Within TASK, Sc_Nb in CuAu-type NbIr (site fraction 1/16) is found to have a density of states N(E) averaged over approximately EF ± 0.4 eV of 0.756 states/eV per atom.
Within r2SCAN+SOC, K2NbCl6 (space group P4/mnc) is found to have a density of states N(E) averaged over approximately EF ± 0.4 eV of 0.784 states/eV per atom.
Within PBEsol, tetragonal HfMn2Pt9 (space group P4/mmm, No. 123) is found to have a density of states N(E) averaged over approximately EF ± 0.4 eV of 0.675 states/eV per atom, a spin polarisation in the vicinity of the Fermi level of 31.72 %, a G_Hill of 100.5 GPa, a modulus of elasticity (Hill average) of 265.9 GPa, a second-order elastic constant C11 of 349.0 GPa and a second-order elastic constant C12 of 203.2 GPa.
Nb_Hf in tetragonal HfTi4C2N3 (space group I4mm, No. 107) (site fraction 1/5) was studied in r2SCAN+SOC, where its density of states N(E) averaged over approximately EF ± 0.4 eV equals 0.327 states/eV per atom.
Within v2-sregTM, Rb_i^{×} in tetragonal Rb2PdAgF6 (space group I4/mmm, No. 139) (cell size N_atoms = 30) is found to have a density of states N(E) averaged over approximately EF ± 0.4 eV of 0.210 states/eV per atom.
Ta2WMoSe8 (space group P3m1) was studied in MS1, where its density of states N(E) averaged over approximately EF ± 0.4 eV equals 0.346 states/eV per atom.
Within r2SCAN+SOC, V_Ag^{×} in tetragonal BaMgAg (space group I4/mmm, No. 139) (cell size N_atoms = 30) is found to have a density of states N(E) averaged over approximately EF ± 0.4 eV of 0.746 states/eV per atom.
Zr_La (18-fold site) in hexagonal LaCo4B (space group P6/mmm, No. 191) (site fraction 1/6) was studied in PBEsol+SOC, where its density of states N(E) averaged over approximately EF ± 0.4 eV equals 1.146 states/eV per atom, its net magnetic moment of the simulation cell (spin only) equals 18.34 μ_B, its largest atomic spin magnetic moment equals 1.500 μ_B and its largest absolute orbital contribution to an atom's magnetic moment equals 0.124 μ_B.
V_Pd^{×} (site 2 of 5) in tetragonal Pd12Zn3Bi (space group P4/mmm, No. 123) (cell size N_atoms = 32) was studied in PBEsol, where its density of states N(E) averaged over approximately EF ± 0.4 eV equals 0.783 states/eV per atom.
Within r²SCAN, B substituting for C (next to 1 Cr and 5 Ti) in CrTi3C2N2 (space group P4mm) (1 in 8) is found to have a density of states N(E) averaged over approximately EF ± 0.4 eV of 0.198 states/eV per atom, a net magnetic moment of the simulation cell (spin only) of 0.038 μ_B and a largest atomic spin magnetic moment of 2.485 μ_B.
V_N^{×} (site 1 of 2) in monoclinic Al5N4As (space group Cm, No. 8) (cell size N_atoms = 30) was studied in PBEsol, where its density of states N(E) averaged over approximately EF ± 0.4 eV equals 0.098 states/eV per atom.
Se_O (next to 2 Ta) in tetragonal Sr2TaNb4O9 (space group P4/mmm, No. 123) (site fraction 1/18) was studied in r²SCAN, where its density of states N(E) averaged over approximately EF ± 0.4 eV equals 0.212 states/eV per atom.